Computed values

Task: estimate the r2SCAN result for a Ga atom (bonded to 5 O at 1.82 to 2.11 Å) in amorphous indium-gallium oxide (1:5 In:Ga) (defect-free, quenched sample 5) (remark: such values missed their lab check; a learned potential made the glass; the sign means little, as η is near 1).
Answer: gallium-71 quadrupolar coupling C_Q -19.7 MHz and electric-field-gradient (EFG) asymmetry η 0.90

Task: estimate the r2SCAN result for a Ga atom (bonded to 4 O; 2.97 Å from the defect) at interstitial H (charge -1; as H on metal; nearest metals Ga at 1.5 Å, Ga at 2.5 Å, Ga at 2.8 Å, Ga at 3.0 Å and Ga at 3.1 Å) in amorphous Ga-Zn oxide (Ga:Zn = 2:1) (remark: such values missed their lab check; a learned potential made the glass; usually not the lowest form at this charge).
Answer: gallium-71 quadrupolar coupling C_Q -20.0 MHz and electric-field-gradient (EFG) asymmetry η 0.09

Task: estimate the r2SCAN result for a Ga atom (bonded to 4 O at 1.80 to 1.88 Å) (the lower in coupling of 2 such) in amorphous gallium-zinc oxide (5:1 Ga:Zn) (defect-free, quenched sample 4) (remark: such values missed their lab check; a learned potential made the glass).
Answer: gallium-71 quadrupolar coupling C_Q 13.5 MHz and electric-field-gradient (EFG) asymmetry η 0.27

Q: What does HSE06 on r2SCAN geometries give for a Ga atom (bonded to 5 O; 3.82 Å from the defect) at an O vacancy holding one H (charge +1; as H on metal; the missing O was bonded to 1 In and 3 Ga; nearest metals Ga at 1.9 Å, Ga at 2.1 Å, Ga at 2.5 Å, In at 2.5 Å and Ga at 3.2 Å) in amorphous In-Ga-Zn oxide (In:Ga:Zn = 1:4:1) (remark: such values missed their lab check; a learned potential made the glass)?
A: The gallium-71 quadrupolar coupling C_Q is 28.9 MHz.

Q: What does r2SCAN give for a Ga atom (bonded to 4 O; 3.61 Å from the defect) at an O vacancy (charge 0; the missing O was bonded to 2 In and 1 Ga; nearest metals In at 1.6 Å, Ga at 1.8 Å, In at 2.7 Å, Ga at 3.0 Å and Ga at 3.3 Å) in amorphous indium-gallium oxide (1:2 In:Ga) (remark: such values missed their lab check; a learned potential made the glass)?
A: The gallium-71 quadrupolar coupling C_Q is 19.7 MHz and the electric-field-gradient (EFG) asymmetry η is 0.71.

Q: What does LAK on r2SCAN geometries give for a Ga atom (bonded to 4 O; 3.40 Å from the defect) at an O vacancy with one H 4.6 Å away (charge +1; as H on metal; the missing O was bonded to 1 In and 3 Zn; the metals nearest to the vacant site are Zn at 1.9 Å, Zn at 2.3 Å, In at 2.6 Å, Zn at 2.9 Å and Ga at 3.2 Å) in melt-quenched amorphous InGaZnO$_{4}$ (quench rate 270 K/ps) (remark: such values missed their lab check; a learned potential made the glass; includes a lasting rearrangement of the glass)?
A: The gallium-71 quadrupolar coupling C_Q is 32.0 MHz.

Task: estimate the LAK on r2SCAN geometries result for a Ga atom (bonded to 4 O; 3.05 Å from the defect) at interstitial H (charge -1; as H on metal; nearest metals Zn at 1.7 Å, Zn at 1.8 Å, Ga at 3.0 Å, Ga at 3.1 Å and Ga at 3.1 Å) in amorphous Ga-Zn oxide (Ga:Zn = 1:1) (remark: such values missed their lab check; a learned potential made the glass; usually not the lowest form at this charge).
Answer: gallium-71 quadrupolar coupling C_Q 14.6 MHz

Q: What does HSE06 on r2SCAN geometries give for a Ga atom (bonded to 5 O; 2.81 Å from the defect) at an O vacancy holding one H (charge -1; as H on metal; the missing O was bonded to 3 Ga; nearest metals Ga at 1.4 Å, Ga at 1.7 Å, Ga at 2.1 Å, Ga at 3.1 Å and Ga at 3.5 Å) in amorphous Ga$_{2}$O$_{3}$ (a-Ga$_{2}$O$_{3}$) (remark: such values missed their lab check; a learned potential made the glass; metals trap two of the electrons)?
A: The gallium-71 quadrupolar coupling C_Q is 20.8 MHz.

Task: estimate the LAK on r2SCAN geometries result for a Ga atom (bonded to 4 O; 3.07 Å from the defect) at an O vacancy holding one H (charge -1; as H on metal; the missing O was bonded to 1 Ga and 3 Zn; nearest metals Zn at 1.8 Å, Zn at 1.9 Å, Zn at 1.9 Å, Ga at 2.3 Å and Zn at 3.2 Å) in amorphous gallium-zinc oxide (1:2 Ga:Zn) (remark: such values missed their lab check; a learned potential made the glass; metals trap two of the electrons, and in HSE06 such forms are almost never as stable as charge +1; the sign means little, as η is near 1).
Answer: gallium-71 quadrupolar coupling C_Q 7.1 MHz

Q: What does r2SCAN give for a Ga atom (neighbours O at 1.83, 1.86, 2.08 and 2.11 Å; H at 1.54 Å; nearest metal In at 3.20 Å; 1.54 Å from the defect) at an O vacancy holding two H (charge 0; as two H on metals; the missing O was bonded to 1 In and 2 Ga; nearest metals Ga at 1.9 Å, Ga at 2.0 Å, In at 2.5 Å, In at 3.1 Å and In at 3.3 Å) in amorphous indium-gallium oxide (2:1 In:Ga) (remark: such values missed their lab check; a learned potential made the glass)?
A: The gallium-71 quadrupolar coupling C_Q is -35.3 MHz and the electric-field-gradient (EFG) asymmetry η is 0.66.

Q: What does r2SCAN give for a Ga atom (bonded to 4 O; 3.21 Å from the defect) at an O vacancy with one H 2.2 Å away (charge -1; as H on metal; the missing O was bonded to 3 Ga; the metals nearest to the vacant site are Ga at 1.6 Å, Ga at 1.6 Å, Ga at 2.5 Å, Ga at 3.2 Å and Ga at 3.3 Å) in amorphous In-Ga-Zn oxide (In:Ga:Zn = 1:3:2) (remark: such values missed their lab check; a learned potential made the glass; metals trap two of the electrons, and in HSE06 such forms are almost never as stable as charge +1)?
A: The gallium-71 quadrupolar coupling C_Q is -21.2 MHz and the electric-field-gradient (EFG) asymmetry η is 0.25.

Q: What does HSE06 on r2SCAN geometries give for a Ga atom (bonded to 4 O at 1.80 to 1.88 Å) in amorphous indium gallium zinc oxide with an atomic ratio of In:Ga:Zn = 1:3:6 (defect-free, quenched sample 8) (remark: such values missed their lab check; a learned potential made the glass)?
A: The gallium-71 quadrupolar coupling C_Q is -16.4 MHz.

Task: estimate the LAK on r2SCAN geometries result for a Ga atom (bonded to 4 O; to 5 O without the defect; 3.16 Å from the defect) at an O vacancy with one H 2.9 Å away (charge -1; as H on metal; the missing O was bonded to 2 In and 2 Ga; the metals nearest to the vacant site are Zn at 0.9 Å, In at 2.2 Å, In at 2.4 Å, Ga at 2.6 Å and Zn at 3.4 Å) in amorphous indium gallium zinc oxide with an atomic ratio of In:Ga:Zn = 2:3:1 (remark: such values missed their lab check; a learned potential made the glass; metals trap two of the electrons, and in HSE06 such forms are almost never as stable as charge +1; the sign means little, as η is near 1).
Answer: gallium-71 quadrupolar coupling C_Q -10.6 MHz

Q: What does r2SCAN give for a Ga atom (bonded to 4 O; 2.60 Å from the defect) at an O vacancy with one H 3.3 Å away (charge -1; as H on metal; the missing O was bonded to 2 Ga and 1 Zn; the metals nearest to the vacant site are In at 1.5 Å, Ga at 1.8 Å, Zn at 2.1 Å, In at 3.2 Å and Ga at 3.3 Å) in amorphous indium gallium zinc oxide with an atomic ratio of In:Ga:Zn = 1:2:1 (remark: such values missed their lab check; a learned potential made the glass; metals trap two of the electrons, and in HSE06 such forms are almost never as stable as charge +1; the sign means little, as η is near 1)?
A: The gallium-71 quadrupolar coupling C_Q is 12.7 MHz and the electric-field-gradient (EFG) asymmetry η is 0.94.